formula  space group  system  functional  strain energy per atom [meV per atom]  stress in shear [GPa]
ordered Sr₀.₅Ca₀.₅ZnCl₄  I-4  +1.8% shear strain between [001] and [110]  r²SCAN  0.331  0.241